Simulation summary

## ordered In0.5Al0.5Sb (P-4m2, no. 115), under 8 GPa pressure
GGA-PBEsol results
calculated minimum vertical band gap: 1.062 eV